* ilmenite NiO₃Ti, substitutional Al impurity at the Ni site, 1 out of 8: r2SCAN cell length a 5.011 Å, lattice parameter c 13.70 Å, doped-site bond distance d_avg, averaged over the 6 nearest neighbours 1.941 Å, change in average atomic volume -0.753 %
* orthorhombic PtSi in Pnma, substitutional Ag impurity at the Pt site, 6.25% Ag substitution: PBE cell length a 5.677 Å, unit-cell parameter b 3.630 Å, lattice parameter c 6.010 Å, doped-site bond distance d_avg, averaged over the 10 nearest neighbours 2.730 Å, change in average atomic volume 0.740 %
* cubic InP in F4̄3m, substitutional Sb impurity at the P site, 1 out of 16: PBE cell length a 5.992 Å, doped-site bond distance d_avg, averaged over the 4 nearest neighbours 2.783 Å, change in average atomic volume 1.673 %
* Ag₂Na₂SeTe in P4mm: PBEsol cell length a 4.345 Å, lattice parameter c 7.311 Å, density 5.635 g/cm^3, mean nearest-neighbour (NN) spacing 2.882 Å, mean Ag–neighbor distance (12 nearest neighbors) 3.055 Å
* wurtzite CdS in P63mc, Mn substituting for Cd, 12.5% Mn: LDA cell length a 4.052 Å, lattice parameter c 6.610 Å, doped-site bond distance d_avg, averaged over the 4 nearest neighbours 2.355 Å, change in average atomic volume -2.508 %
* L12 MnNi₃ in Pm3̄m, substitutional Al impurity at the Ni site, 4.17% Al substitution: PBEsol cell length a 3.516 Å, doped-site bond distance d_avg, averaged over the 12 nearest neighbours 2.509 Å, change in average atomic volume 0.953 %
* N₂TaZr in P6̄m2: PBEsol cell length a 3.037 Å, lattice parameter c 5.533 Å
* B₂Zr in Cmmm: PBEsol cell length a 3.152 Å, unit-cell parameter b 5.462 Å, lattice parameter c 3.502 Å, density 6.216 g/cm^3, mean nearest-neighbour (NN) spacing 2.055 Å, mean Zr–neighbor distance (12 nearest neighbors) 2.526 Å [observed: B2Zr (P6/mmm): density 6.09 g/cm³ (X-ray density)]
* C₂SiTi in P3m1, substitutional As impurity at the C site (site 4 of 6), 1 out of 18: PBE cell length a 3.218 Å, lattice parameter c 16.32 Å, doped-site bond distance d_avg, averaged over the 4 nearest neighbours 2.414 Å, change in average atomic volume 3.244 %
* GePt₂Si in P2₁/m: PBE cell length a 5.743 Å, unit-cell parameter b 3.669 Å, lattice parameter c 6.139 Å, density 12.60 g/cm^3, mean nearest-neighbour (NN) spacing 2.464 Å, β (conventional cell) 90.28 °
* SiGe in Iba2, As substituting for Si, 6.25% As: PBEsol cell length a 6.783 Å, unit-cell parameter b 6.786 Å, lattice parameter c 6.789 Å, doped-site bond distance d_avg, averaged over the 4 nearest neighbours 2.496 Å, change in average atomic volume 0.706 %
* Be5Zr in P6/mmm: r2SCAN cell length a 4.563 Å, lattice parameter c 3.461 Å [observed: a = 4.564, c = 3.485 Å (CaCu5 type)]
* cuprostibite (Cu₂Sb), substitutional Co impurity at the Cu site (12-fold site), (001)-oriented, in-plane biaxial strain of -1.5%, 1 of 16 sites doped: PBE cell length a 3.972 Å, lattice parameter c 6.195 Å, doped-site bond distance d_avg, averaged over the 12 nearest neighbours 2.688 Å, change in average atomic volume -0.683 %
* w-InN, substitutional Pb impurity at the In site, 1 out of 18: LDA cell length a 3.515 Å, lattice parameter c 5.693 Å, doped-site bond distance d_avg, averaged over the 4 nearest neighbours 2.200 Å, change in average atomic volume 1.139 %
* Mg₂O₈Pt₃ in R3̄m, substitutional Bi impurity at the Mg site, 1 out of 4: PBEsol cell length a 6.132 Å, lattice parameter c 14.78 Å, doped-site bond distance d_avg, averaged over the 6 nearest neighbours 2.341 Å, change in average atomic volume 5.343 %
* AlCo₂Ni in I4/mmm, substitutional Pt impurity at the Ni site, 1 out of 8: PBEsol cell length a 3.542 Å, lattice parameter c 7.080 Å, doped-site bond distance d_avg, averaged over the 12 nearest neighbours 2.554 Å, change in average atomic volume 1.633 %
* Cd₂HgS₂Se in P3m1, substitutional Bi impurity at the Cd site (next to 3 S and 1 Se), 1 out of 8: r2SCAN cell length a 4.295 Å, lattice parameter c 10.44 Å, doped-site bond distance d_avg, averaged over the 4 nearest neighbours 2.756 Å, change in average atomic volume 3.561 %
* CdCu₄S₈Sn₂Zn in P4̄2m: PBEsol cell length a 5.457 Å, lattice parameter c 10.82 Å
* MgTe₃Zn₂ in P3m1: PBEsol cell length a 4.364 Å, lattice parameter c 10.79 Å
* Ge₂STe in Cm, substitutional Al impurity at the Ge site (site 1 of 2), 1 out of 18: PBEsol cell length a 7.211 Å, unit-cell parameter b 3.971 Å, lattice parameter c 6.802 Å, doped-site bond distance d_avg, averaged over the 6 nearest neighbours 2.702 Å, change in average atomic volume -0.666 %
* Bi₂Te in P3̄m1, substitutional Fe impurity at the Bi site (site 3 of 4), 1 out of 24: PBE cell length a 4.527 Å, lattice parameter c 23.44 Å, doped-site bond distance d_avg, averaged over the 6 nearest neighbours 2.826 Å, change in average atomic volume -2.587 %
* Ga₄Ru₃ in P1̄: PBEsol cell length a 4.067 Å, unit-cell parameter b 5.098 Å, lattice parameter c 6.165 Å
* Pb2SSe in P4mm: PBEsol cell length a 4.248 Å, lattice parameter c 6.009 Å
* C₅Si₄Sn in R3m, substitutional B impurity at the C site (site 4 of 5), 1 out of 15: PBE cell length a 3.201 Å, lattice parameter c 39.76 Å, doped-site bond distance d_avg, averaged over the 4 nearest neighbours 1.980 Å, change in average atomic volume 1.390 %
* Al₄Cu₃Ni in P4/mmm, substitutional In impurity at the Al site (14-fold site), 6.25% In substitution: PBEsol cell length a 2.935 Å, lattice parameter c 11.90 Å, doped-site bond distance d_avg, averaged over the 14 nearest neighbours 2.778 Å, change in average atomic volume 1.917 %
* Heusler MnNi₂Sn, substitutional Sb impurity at the Sn site, 25% Sb substitution: PBEsol cell length a 5.963 Å, doped-site bond distance d_avg, averaged over the 8 nearest neighbours 2.562 Å, change in average atomic volume 0.041 %
* CdIn₄MgO₈ in F4̄3m: PBEsol cell length a 9.089 Å
* GeN₄SiSn in Pm, substitutional C impurity at the N site (site 8 of 8), 12.5% C substitution: PBEsol cell length a 8.063 Å, unit-cell parameter b 3.166 Å, lattice parameter c 8.195 Å, doped-site bond distance d_avg, averaged over the 3 nearest neighbours 1.907 Å, change in average atomic volume 2.743 %
* N₈Si₃Ti₃ in P6̄, substitutional Al impurity at the Ti site, 1 out of 6: PBEsol cell length a 8.030 Å, lattice parameter c 3.013 Å, doped-site bond distance d_avg, averaged over the 4 nearest neighbours 1.862 Å, change in average atomic volume -0.727 %
* 3C-GaP: PBEsol cell length a 5.443 Å, density 4.148 g/cm^3, mean nearest-neighbour (NN) spacing 2.357 Å, minimum nearest-neighbour distance 2.357 Å [observed: a = 5.44 Å (300 K), density 4.13 g/cm³ (theoretical density)]
* Zn2PBr in R3m, Si substituting for P, under +1% of biaxial strain in the (0001) plane (on the ordered crystal's own axes), 1 in 7: PBE cell length a 4.025 Å, lattice parameter c 22.24 Å, doped-site bond distance d_avg, averaged over the 4 nearest neighbours 2.364 Å, change in average atomic volume 1.418 %
* Ga₂SeTe in P3m1: PBE+D3(BJ) cell length a 3.936 Å, lattice parameter c 16.14 Å, density 5.306 g/cm^3, mean nearest-neighbour (NN) spacing 2.512 Å, average spacing between adjacent layers 8.069 Å